| Formula | Symmetry | Case | Theory | Remark | Result |
|---|---|---|---|---|---|
| aqueous cleavage of the Si-N bond of SiF2-NH in the ring SiF2NH(SiH2NH)2 (a cluster model of silicon nitride) by HF with H3O⁺ | - | microsolvated by 3 additional H2O, c(preassociated etchant) = 1 mol/L, associative path | r²SCAN-D4/SMD//B3LYP-D4 | this method missed its lab check | G(reactant complex) − G(separated reactants) at 25 °C 28.1 kJ mol⁻¹; Gibbs free energy of the first intermediate (adduct) relative to the separated reactants at 25 °C 10.1 kJ mol⁻¹; G(TS2, 2 H transfers) − G(separated reactants) at 25 °C 20.0 kJ mol⁻¹; Gibbs free energy of the second intermediate (adduct) relative to the separated reactants at 25 °C -15.2 kJ mol⁻¹; TS3 free energy vs. free reactants (Si-N bond rupture, 25 °C) -6.1 kJ mol⁻¹; Gibbs free energy of the product complex relative to the separated reactants at 25 °C -83.2 kJ mol⁻¹ |
| gas-phase reaction TiCl3(NEt2) → TiCl2(NEt2) + Cl | - | - | a collision-limit estimate on PBE0-D3(BJ) | not checked against measurements | log10 of the upper-bound first-order rate constant (s⁻¹) in the high-pressure limit at 200 °C -27.0; log10 of the upper-bound first-order rate constant (s⁻¹) in the high-pressure limit at 300 °C -19.3; log10 of the upper-bound first-order rate constant (s⁻¹) in the high-pressure limit at 400 °C -14.0 |
| amorphous phase of In-Ga-Zn-O with 4:1:1 cation stoichiometry | - | In atom (bonded to 6 O; 3.72 Å from the defect) at an O vacancy (charge +2; the missing O was bonded to 3 In and 1 Zn; nearest metals Zn at 2.1 Å, In at 2.4 Å, In at 2.7 Å, In at 2.8 Å and Ga at 3.2 Å) | DFT (r2SCAN) | not checked against measurements; a learned potential made the glass; includes a lasting rearrangement of the glass; without the cell's charged background, about 0.2 eV higher per unit of positive charge; with the core hole its sign may differ | In 1s binding energy shift in the initial-state approximation, relative to the In mean in the pristine film 0.10 eV; ΔEB(In 1s, initial state) with respect to the same site in the defect-free cell -0.12 eV |
| amorphous In-Ga-Zn oxide (In:Ga:Zn = 2:3:1) | - | O atom (bonded to 1 In and 2 Ga; 1.86 Å from the defect) at interstitial H (charge +1; as a hydroxyl; nearest metals Ga at 2.6 Å, In at 2.6 Å, Ga at 2.7 Å, In at 2.8 Å and In at 3.0 Å) | HSE06 on r²SCAN geometries | such values missed their lab check; a learned potential made the glass; the sign means little, as η is near 1 | NQCC C_Q for ¹⁷O 4.29 MHz |
| β-Si₃N₄(0001) bearing 6.0 NH₂ groups and 6.0 NH groups per nm² | - | reaction N-AlCl2* + NH3 → N-AlCl(NH2)* + HCl (co-reactant's ligand exchange; following N-H* + AlCl3 → N-AlCl2* + HCl; the grafted Al is bonded to one N and two NH2 of the surface), surface cell area 1.50 nm² | rev-vdW-DF2//r²SCAN+rVV10 | not checked against measurements | reactant adsorption energy (negative if bound) -0.41 eV; energy of reaction between isolated reactants and isolated products 1.19 eV; E_rxn at the most stable site found (separated products vs. separated reactants) 0.88 eV; product-complex energy relative to the separated reactants (products adsorbed, not yet desorbed) -0.11 eV; energy of desorption of the gaseous product 1.30 eV |
| hydroxylated α-Al2O3(0001), with 15.3 bridging OH per nm² | - | C atom (bonded to 3 H and C; one of 3 alike) of intact adsorbed AlEt3, coverage 0.73 per nm² | PBEsol ΔSCF on r²SCAN+rVV10 geometries | not checked against measurements | carbon 1s core-electron binding energy shift (ΔCEBE) relative to the C site bonded to 3 H and one C in gaseous Al(C2H5)3 -1.74 eV |
| gaseous CoF | - | name: cobalt monofluoride | ωB97M-V//ωB97X-D3(BJ) | not checked against measurements; spin-contaminated | vertical electron detachment energy of the anion 1.50 eV |
| H₃PO₄-assisted hydrolysis of the Si–N bond in the SiCN cluster model Si(NH₂)₃-NHSi(CH₃)₃ in aqueous solution | - | 1 M etchant, 3 more waters treated explicitly, associative channel | ωB97M-V/SMD//B3LYP-D4 | this method missed its lab check; the vibrations don't confirm a saddle; probably overstates the barrier, as another protonated group would leave first; ωB97M-V's Si-N barriers are far below those from measured etch rates | Δ‡G at 25 °C (greatest increase from the reactants or any preceding local minimum, counting those off the path) 85.8 kJ mol⁻¹; log10 of the per-bond transition state theory rate in s⁻¹ at 25 °C in 1 M etchant -2.2 |
| Y adatom on free-standing monolayer InSe | - | - | r²SCAN+rVV10 | the same atoms are lower as another defect; not checked against measurements | binding energy of the free neutral atom to the sheet (positive if bound) 3.52 eV |
| O in place of one Ru atom 2.3 Å below the stepped Ru(10-15) surface | - | O relaxes off the site | RPBE on rescaled rev-vdW-DF2 geometries | the same calculation in rev-vdW-DF2 missed its lab check on pure metals; metastable, as the impurity lies over 1 eV lower away from the site | energy to replace one ruthenium atom with oxygen, using gaseous H₂O minus H₂ as the source and solid ruthenium as the sink 3.64 eV; energy of segregation from the corresponding site 3.9 Å deep to this site (negative if favorable) -0.29 eV |
| gas-phase reaction ZrMe4 + H2O → ZrMe3(OH) + CH4 | - | - | CCSD(T)//PBE0-D3(BJ) | not checked against measurements | enthalpy of reaction at 298 K -188.6 kJ mol⁻¹ |
| rutile-phase TiO₂ containing 2 Y in place of Ti and 1 vacant O site per 8 formula units | - | most stable configuration found, (110)-oriented film, 0% in-plane biaxial strain, Imm2 symmetry, axes of the ideal rutile cell (a ≤ b), monodomain at 0 K and fixed strain | DFT-PBEsol | the same calculation in r2SCAN+rVV10 missed its lab check; for one orientation of the dopants; undoped rutile TiO2 comes out much too soft | static relative permittivity εr (lowest principal value) 14.1; principal static dielectric constant ε2 (ε1 ≤ ε2 ≤ ε3) 45.4; maximum static dielectric eigenvalue ε_max 46.4 |
| SiH₂OC(CH₃)(CHC(CH₃)(O))* → SiHOC(CH₃)(CHC(CH₃)(O))* + H* on Cu(111) | - | - | harmonic transition-state theory on optB88-vdW//rev-vdW-DF2 | the same calculation in rev-vdW-DF2 missed its lab check on barriers | log10(k1/s⁻¹), forward step, T = 200 °C 9.3; log10(k1/s⁻¹), forward step, T = 300 °C 9.9; log10(k1/s⁻¹), forward step, T = 400 °C 10.4; log10 of the backward rate constant in site⁻¹ s⁻¹ at 300 °C and unit coverages 11.4 |
| HZO | No. 7 | O monovacancy, polar orthorhombic phase, Hf and Zr in alternate (001) planes, charge -1, spin 1/2, on the O site with 2 Hf and 2 Zr at a mean 2.19 Å, about C1 symmetry, nucleus: Zr with 6 O at 2.10 to 2.42 Å, with the most spin | r²SCAN on HSE06 geometries | hardly checked against measurements for such a metal; much of the isotropic part may be the PAW potential's error; the isotropic part is numerically unsure by about 3 MHz; the orbital term is left out, and may be large; the isotropic part lacks core polarization; in a test radical the isotropic part was over 25% off the all-electron value | isotropic ⁹¹Zr HFCC 26.7 MHz |
| cubic yttria | - | Ag atom occupying an Y lattice site, substitutional site 8a, coordination number 6 with O ligands, mean bond length at the site 2.28 Å | DD-RSH-CAM | - | shortest Ag–O bond length, q = -1 2.26 Å; Δr(Ag) from the lattice site, q = -1 0.00 Å; shortest Ag–O bond length, q = -2 2.51 Å; Δr(Ag) from the lattice site, q = -2 0.06 Å; shortest Ag–O bond length, q = -4 2.72 Å; Δr(Ag) from the lattice site, q = -4 1.03 Å |
| m-ZrO₂(1̄11) hydroxylated with 4.5 bridging OH nm⁻² | - | reaction Si(nPr)(OMe)3 → Si(nPr)(OMe)2* + OMe* (Si(nPr)(OMe)3 = trimethoxy(propyl)silane), 1.33 nm² surface unit cell | HSE06-D3(BJ)//r²SCAN+rVV10 | r2SCAN+rVV10 missed its lab check on barriers | ΔETS (vs. separated reactants) -1.72 eV |
| amorphous phase of In-Ga-Zn-O with 2:2:1 cation stoichiometry | - | O atom (bonded to 2 In and 1 Ga at 1.97 to 2.21 Å), defect-free quenched configuration #5 | DFT (r2SCAN) | such values missed their lab check; a learned potential made the glass | NQCC C_Q for ¹⁷O 1.36 MHz; EFG asymmetry parameter η 0.60 |
| clean Mo(110) | - | reaction [C4H9S]* + GaMe3 → Me* + [C4H9S]GaMe2 (GaMe3 = trimethylgallium) at a full inhibitor layer of butanethiol (bound by BuSH → C4H9S* + ½ H2; 5.9 per nm²), supercell area 1.54 nm², p_gas = 10 Pa | transition-state theory on rev-vdW-DF2//r²SCAN+rVV10 | not checked against measurements; a higher saddle may lie on the way; from a constrained structure, not a true saddle; other bonds change too; with estimated vibrations | log10(net TOF / s⁻¹) at 150 °C, without competing reactions -28.9; log10(net TOF / s⁻¹) at 250 °C, without competing reactions -23.6; log10(net TOF / s⁻¹) at 350 °C, without competing reactions -20.0 |
| formation of CH₂CHC* and H* from CH₃CHC* on the Mo/N-terminated β-Mo₂N(001) slab | - | - | harmonic transition-state theory on RPBE//rev-vdW-DF2 | the program warned about an electronic state | log10 of the backward rate constant in site⁻¹ s⁻¹ at 300 °C and unit coverages 5.7 |
| one F atom on free-standing monolayer 1H-MoS2 with O in place of one S of the upper face | - | - | r²SCAN+rVV10 | barely checked against measurements | binding energy Eb at the lowest-energy site (with respect to the isolated atom, positive for binding) 1.39 eV; energy relative to ½ F2 (at its deepest site) -0.54 eV |
| layered hexagonal (held flat) GaN | - | clamped to the wurtzite phase's (0001) plane at -3% biaxial strain | r²SCAN+rVV10 | not checked against measurements | relative energy (wurtzite film = 0) 720.8 meV per formula unit |
| interstitial H near the interface of Al2O3 on As-terminated In0.5Ga0.5As(001) | - | 1.6 Å into the In0.5Ga0.5As from interface 2, the lower As-terminated (001) face of In0.5Ga0.5As against Al2O3, bonded to 1 As at charge +1, bonded to 1 As at charge -1 | hybrid DFT (HSE06) | one site in one model; this method missed its lab check | Fermi-contact term A_iso for Al-27, atom of highest spin density, q = 0 503.6 MHz |
| clean amorphous InGaZnO₄ | - | surface Zn atom (bonded to 3 O, and to Cl of the adsorbate; 1.7 Å below the adsorbate-free surface's top heavy atom) beside intact adsorbed GaCl3, adsorbate coverage of 0.86 per nm² | r²SCAN on r²SCAN+rVV10 geometries | one small patch, and a learned potential made the glass; partly dissociated, with a bond stretched by over 18% | Bader effective charge of zinc in the ground state 1.25 e; final-state Bader charge of Zn, including the core-hole charge 1.83 e |
| W | Im-3m | jump of one solute Pt atom into a neighboring W vacancy, 2.74 Å jump with fractional vector 0.5, 0.5, 0.5 | RPBE + a wind-force scattering model | the same calculation in r2SCAN missed its lab check; its sign is often wrong in transition metals | wind effective valence times resistivity, K, with the current parallel to the atomic jump (negative sign for a wind force along the electron flow) -301 uOhm cm |
| tungsten disilicide | No. 139 | Cl atom occupying a Si lattice site | DFT (r2SCAN) | - | defect relaxation volume (225-site supercell) 5.9 Å^3; nearest defect atom–W distance 2.40 Å; distance of the Cl defect atom from the centre of its site 0.24 Å; Bader charge of the Cl defect atom -0.72 e |
| clean TiN(100) | - | HfCl4 adsorbed on a full inhibitor layer of acetylacetone (enol) (bound by Hacac → C5H7O2* + ½ H2; 3.4 per nm²), less one molecule per cell,, 1.78 nm² surface unit cell | optB88-vdW//r²SCAN+rVV10 | not checked against measurements; it binds more strongly between the inhibitors | molecular adsorption energy (negative if bound) -0.48 eV |
| gas-phase reaction VOCl3 + HF → VOFCl2 + HCl | - | - | transition-state theory on PBE0-D3(BJ) | not checked against measurements; the barrier from the reactants' complex may be much higher | log10 of the pseudo-first-order rate constant in s⁻¹ at 100 Pa of co-reactant and 200 °C -1.9; log10 of the pseudo-first-order rate constant in s⁻¹ at 100 Pa of co-reactant and 300 °C -1.0; log10 of the pseudo-first-order rate constant in s⁻¹ at 100 Pa of co-reactant and 400 °C -0.4 |
| low quartz (silica) | - | interstitial N, charge state 0, C1 symmetry | PBEsol at r²SCAN's lattice | - | N–O bond length at the defect 1.313 Å |
| CaMgSi₂O₆ with an amorphous structure | - | reaction Mg-O + H2O → Mg-OH + H-O of one molecule with one Mg-O bond, at one 2.02 Å bond picked for a low transition state and for a low product, with the attacked Mg bonded to 5 O, and the leaving O to 1 Si, 1 Mg and 1 Ca at angles of 88° and 118° to the bond, in the product | r²SCAN+rVV10 | a learned potential made the glass; other bonds change too; the attacked bond doesn't fully break | leaving-group distance d(Mg–O_lg) at the attacked Mg 2.24 Å; interatomic distance from the attacked Mg center to the O of the reacting molecule 2.01 Å; O–H distance (O from the molecule, H the transferred atom) 2.56 Å; interatomic distance between the departing O and the migrating H 1.01 Å |
| amorphous In-Ga mixed oxide with a molar In-to-Ga ratio of 1:1 | - | In atom (bonded to 6 O; 3.98 Å from the defect) at an O vacancy (charge +2; the missing O was bonded to 2 In and 1 Ga; nearest metals In at 2.1 Å, Ga at 2.5 Å, In at 2.6 Å, In at 3.2 Å and In at 3.3 Å) | LAK on r²SCAN geometries | such values missed their lab check, which had only other elements; a learned potential made the glass; includes a lasting rearrangement of the glass | ¹¹⁵In quadrupole coupling C_Q (eQV_zz/h) 108 MHz |
| initially bare Ge(100), with buckled dimers (p(2×2)), after adsorbing 6.3 Br per nm² | - | removal of one surface atom as GeBr2(g), 1.28 nm² cell | HSE06//r²SCAN+rVV10 | not checked against measurements; an upper bound | E_rem, lowest value among the sites found, any ligands sourced from the surface 3.22 eV |
| CaAuCd | Pnma | r2SCAN structure, axes b < a < c | hybrid DFT (HSE06) | - | ballistic conductance per unit area across the (001) plane 0.438 ×10¹⁵ S/m²; ballistic conductance per unit area across the (100) plane 0.408 ×10¹⁵ S/m²; ballistic conductance per unit area across the (010) plane 0.466 ×10¹⁵ S/m²; ballistic conductance per unit area across the (110) plane 0.491 ×10¹⁵ S/m²; ballistic conductance per unit area across the (101) plane 0.428 ×10¹⁵ S/m²; ballistic conductance per unit area across the (011) plane 0.491 ×10¹⁵ S/m² |